Relaxed structures from a DFT study of Sc(acac)2 adsorbed on Sc/Si-terminated ScSi(010) (axes c < a < b)

They can include metastable forms and reference structures, such as a clean host or a free molecule. Learned potentials proposed many of the starting structures, and made any amorphous part.

A slab (C10H14O4Sc45Si44), relaxed in rev-vdW-DF2 with the first 44 atoms held:
117
Lattice="13.552 0 0 -4.034 11.804 0 0 0 25" pbc="T T F"
Sc 0.741 0.536 6
Sc 8.998 1.61 6
Sc 3.703 2.683 6
Sc 11.96 3.756 6
Sc 6.666 4.829 6
Sc 1.371 5.902 6
Sc 9.628 6.975 6
Sc 4.334 8.048 6
Sc -0.961 9.121 6
Sc 7.296 10.194 6
Sc 2.001 11.267 6
Si 3.388 0 6.562
Si 11.645 1.073 6.562
Si 6.35 2.146 6.562
Si 1.056 3.219 6.562
Si 9.313 4.292 6.562
Si 4.018 5.365 6.562
Si -1.276 6.439 6.562
Si 6.981 7.512 6.562
Si 1.686 8.585 6.562
Si 9.943 9.658 6.562
Si 4.649 10.731 6.562
Si 10.164 0 8.182
Si 4.869 1.073 8.182
Si -0.425 2.146 8.182
Si 7.832 3.219 8.182
Si 2.537 4.292 8.182
Si 10.794 5.365 8.182
Si 5.5 6.439 8.182
Si 0.205 7.512 8.182
Si 8.462 8.585 8.182
Si 3.167 9.658 8.182
Si -2.127 10.731 8.182
Sc 7.517 0.536 8.744
Sc 2.222 1.61 8.744
Sc 10.479 2.683 8.744
Sc 5.184 3.756 8.744
Sc -0.11 4.829 8.744
Sc 8.147 5.902 8.744
Sc 2.852 6.975 8.744
Sc -2.442 8.048 8.744
Sc 5.815 9.121 8.744
Sc 0.52 10.194 8.744
Sc 8.777 11.267 8.744
Sc 4.863 1.075 10.94
Sc -0.424 2.143 10.938
Sc 7.817 3.215 10.935
Sc 2.552 4.295 10.935
Sc 10.794 5.367 10.939
Sc 5.506 6.436 10.94
Sc 0.214 7.526 10.935
Sc 8.463 8.581 10.936
Sc 3.168 9.657 10.94
Sc -2.127 10.734 10.936
Sc 6.121 11.788 10.935
Si 7.515 0.537 11.487
Si 2.216 1.615 11.509
Si 10.458 2.666 11.492
Si 5.185 3.755 11.496
Si -0.089 4.844 11.492
Si 8.153 5.895 11.509
Si 2.854 6.974 11.487
Si -2.44 8.044 11.508
Si 5.818 9.117 11.495
Si 0.517 10.197 11.495
Si 8.775 11.27 11.508
Si 11.961 3.755 13.019
Si 0.746 0.527 13.145
Si 8.98 1.596 13.14
Si 1.39 5.914 13.14
Si 9.623 6.983 13.145
Si 3.702 2.684 13.166
Si 6.668 4.826 13.166
Si 4.335 8.046 13.165
Si -0.959 9.12 13.163
Si 7.294 10.194 13.163
Si 2.001 11.268 13.165
Sc 6.346 2.143 13.569
Sc 4.024 5.367 13.569
Sc 6.984 7.515 13.57
Sc 1.69 8.587 13.568
Sc 9.944 9.657 13.572
Sc 4.645 10.727 13.568
Sc -0.648 11.799 13.57
Sc 11.644 1.088 13.7
Sc 1.04 3.226 13.7
Sc 9.33 4.284 13.701
Sc -1.274 6.421 13.701
O 11.817 1.575 15.672
O 0.525 3.214 15.672
O 9.846 4.294 15.673
O -1.446 5.933 15.672
Sc 11.962 3.754 15.839
C 11.938 1.615 17.012
C 0.448 3.113 17.012
C 9.924 4.392 17.013
C -1.565 5.89 17.012
H 9.945 0.925 17.429
H 8.65 2.711 17.424
H 1.723 4.794 17.426
H 0.429 6.58 17.426
C -0.566 2.34 17.616
H 2.492 3.213 17.633
H 7.882 4.291 17.638
C 10.94 5.164 17.617
H -0.835 7.802 17.634
H 7.175 11.506 17.628
C 10.976 0.772 17.784
C 8.827 3.736 17.786
C 1.547 3.768 17.785
C -0.602 6.732 17.785
H -0.599 2.385 18.706
H 10.975 5.116 18.707
H 11.02 0.982 18.861
H 9.045 3.705 18.862
H 1.331 3.796 18.861
H -0.642 6.518 18.862
